Formula & Space group & Method & Remark & Result & observed \\
\hline
tetragonal Be$_3$As$_2$ & I4$_1$/acd & HSE06 & - & theoretical least direct gap 1.23 eV & - \\
CsSr2InCl6 & R3 & HSE06 & - & theoretical least direct gap 4.75 eV & - \\
tetragonal NaBeSb & P4/nmm & HSE06 & - & theoretical least direct gap 1.01 eV; density 4.01 g/cm³; energy above competing phases 33 meV/atom & NaBeSb (Ni2In type, P63/mmc): density 3.71 g/cm³ (directly measured density) \\
Ba4AgCu2InO8 & I4/mmm & r2SCAN & - & theoretical least direct gap 0.92 eV & - \\
ScGa3P4 & P-43m & HSE06 & - & theoretical least direct gap 2.19 eV; density 3.58 g/cm³; energy above competing phases 220 meV/atom & - \\
monoclinic CuAuI$_2$ & C2/m & HSE06 & - & theoretical least direct gap 2.55 eV & - \\
rhombohedral ScGaI$_6$ & R3 & HSE06 & - & theoretical least direct gap 2.17 eV & - \\
rhombohedral Sr$_3$Tm$_2$O$_6$ & R3 & HSE06 & 4f levels left out & theoretical least direct gap 5.11 eV & - \\
2H-AuAlO2 & P63/mmc & HSE06 & - & theoretical least direct gap 2.61 eV; density 9.57 g/cm³; energy above competing phases 42 meV/atom & - \\
orthorhombic BaAl$_2$S$_4$ & Ama2 & HSE06 & - & theoretical least direct gap 4.75 eV & BaAl2S4 (cubic, Pa-3): band gap 4.1 eV \\
Tm2Lu4S9 & P1 & HSE06 & 4f levels left out & theoretical least direct gap 3.16 eV & - \\
orthorhombic RbTl$_2$TaS$_4$ & Ama2 & HSE06 & - & theoretical least direct gap 3.45 eV & - \\